DFT results

SiO2(110) [I-42d]/CdBr2(0001) [4H polytype] heterojunction, lattice match 2 / r2SCAN+rVV10 with HSE06 band edges / valence offset (film less substrate): -1.63 eV / conduction offset (film less substrate): 2.31 eV
LiB3O5(210)/ZnO(11-20) heterojunction / r2SCAN+rVV10 with HSE06 band edges / valence offset (film less substrate): -1.67 eV / conduction offset (film less substrate): 4.23 eV
MgV2O6(001)/SnO2(110) heterojunction, lattice match 2 / r2SCAN+rVV10 with HSE06 band edges / valence offset (film less substrate): 0.322 eV / conduction offset (film less substrate): 1.45 eV
R-3m KYS2(0001) on F-43m GaAs(111)A, fit 3 / r2SCAN+rVV10 with HSE06 band edges / valence offset (film less substrate): 0.531 eV / conduction offset (film less substrate): 2.48 eV
InOF(011)/SnO2(110) heterojunction / r2SCAN+rVV10 with HSE06 band edges / valence offset (film less substrate): 0.334 eV / conduction offset (film less substrate): 0.625 eV
F-43m GaN(110) on C2/c Ta2O5(110) / r2SCAN+rVV10 with HSE06 band edges / valence offset (film less substrate): 1.30 eV / conduction offset (film less substrate): -0.386 eV
F-43m CdS(110) on Pnnm RuSb2(010) / r2SCAN+rVV10 with HSE06 band edges / valence offset (film less substrate): -1.15 eV / conduction offset (film less substrate): 0.442 eV
SrSnO3(001)/CuInSe2(110) heterojunction / r2SCAN+rVV10 with HSE06 band edges / valence offset (film less substrate): -2.45 eV / conduction offset (film less substrate): 0.381 eV
Cu3TaS4(110)/CuInS2(110) heterojunction / r2SCAN+rVV10 with HSE06 band edges / valence offset (film less substrate): -0.509 eV / conduction offset (film less substrate): 1.15 eV
TiO2(100) [P42/mnm]/In2Ge2O7(110) heterojunction / r2SCAN+rVV10 with HSE06 band edges / valence offset (film less substrate): 0.780 eV / conduction offset (film less substrate): 0.277 eV
La3TaO7(100)/Bi2SiO5(100) heterojunction / r2SCAN+rVV10 with HSE06 band edges / valence offset (film less substrate): 0.820 eV / conduction offset (film less substrate): 2.01 eV
BiCuS2(100)/AgScSe2(10-14) heterojunction, lattice match 2 / r2SCAN+rVV10 with HSE06 band edges / valence offset (film less substrate): -0.331 eV / conduction offset (film less substrate): -0.480 eV
TaVO5(100)/MnS(100) heterojunction / r2SCAN+rVV10 with HSE06 band edges / valence offset (film less substrate): -3.10 eV / conduction offset (film less substrate): -2.42 eV
InSe(0001) [P-6m2]/cubic ZrO2(111) heterojunction / r2SCAN+rVV10 with HSE06 band edges / valence offset (film less substrate): 2.11 eV / conduction offset (film less substrate): -1.78 eV
MgAl2C2(10-11)/monoclinic BiVO4(11-1) heterojunction / r2SCAN+rVV10 with HSE06 band edges / valence offset (film less substrate): 2.23 eV / conduction offset (film less substrate): 1.62 eV
I4/mmm SrO2(001) on R-3c Al2O3(0001), fit 2 / r2SCAN+rVV10 with HSE06 band edges / valence offset (film less substrate): 1.83 eV / conduction offset (film less substrate): -1.66 eV
R-3m RbSmSe2(0001) on Pnma BaBr2(001), fit 2 / r2SCAN+rVV10 with HSE06 band edges (remark: 4f levels left out) / valence offset (film less substrate): 2.56 eV / conduction offset (film less substrate): -0.122 eV
Bi2MgO6(110)/Na2Se(110) heterojunction / r2SCAN+rVV10 with HSE06 band edges / valence offset (film less substrate): -1.48 eV / conduction offset (film less substrate): -3.36 eV
BaSnO3(100)/MgAl2O4(100) heterojunction / r2SCAN+rVV10 with HSE06 band edges / valence offset (film less substrate): 1.15 eV / conduction offset (film less substrate): -3.53 eV
BaNb2O6(010)/CuGaS2(110) heterojunction / r2SCAN+rVV10 with HSE06 band edges / valence offset (film less substrate): -3.32 eV / conduction offset (film less substrate): -1.16 eV
Rb2PtS2(011)/AlP(110) heterojunction / r2SCAN+rVV10 with HSE06 band edges / valence offset (film less substrate): 1.48 eV / conduction offset (film less substrate): 1.62 eV
Ca3SiO(100)/BeS(110) heterojunction / r2SCAN+rVV10 with HSE06 band edges / valence offset (film less substrate): 3.54 eV / conduction offset (film less substrate): 0.0112 eV
CaCd2P2(10-11)/AgAlSe2(110) heterojunction / r2SCAN+rVV10 with HSE06 band edges / valence offset (film less substrate): 0.551 eV / conduction offset (film less substrate): -0.143 eV
cubic BN(110)/MgF2(100) heterojunction / r2SCAN+rVV10 with HSE06 band edges / valence offset (film less substrate): 5.34 eV / conduction offset (film less substrate): 1.50 eV
FeF2(001)/Ba5Sb4(001) heterojunction / r2SCAN+rVV10 with HSE06 band edges / valence offset (film less substrate): -1.75 eV / conduction offset (film less substrate): 1.25 eV
Bi2Al4O9(001)/SrO(100) heterojunction / r2SCAN+rVV10 with HSE06 band edges / valence offset (film less substrate): -0.0761 eV / conduction offset (film less substrate): -0.991 eV
F-43m TiPtGe(100) on I41/amd BaCu2O2(001) / r2SCAN+rVV10 with HSE06 band edges / valence offset (film less substrate): 1.99 eV / conduction offset (film less substrate): 0.908 eV
hexagonal BN(0001)/Bi2TeO6(111) heterojunction / r2SCAN+rVV10 with HSE06 band edges / valence offset (film less substrate): 1.26 eV / conduction offset (film less substrate): 3.81 eV
P63/mmc Al5C3N(0001) on P63/mmc MoSe2(0001), fit 2 / r2SCAN+rVV10 with HSE06 band edges / valence offset (film less substrate): 0.323 eV / conduction offset (film less substrate): 1.22 eV
P63/mmc MoTe2(0001) on F-43m BeSe(111)A / r2SCAN+rVV10 with HSE06 band edges / valence offset (film less substrate): -0.259 eV / conduction offset (film less substrate): -2.39 eV
YF3(111)/SnO2(100) heterojunction / r2SCAN+rVV10 with HSE06 band edges / valence offset (film less substrate): -1.78 eV / conduction offset (film less substrate): 5.68 eV
Al5C3N(0001)/rhombohedral MoS2(0001) heterojunction / r2SCAN+rVV10 with HSE06 band edges / valence offset (film less substrate): 0.472 eV / conduction offset (film less substrate): 1.36 eV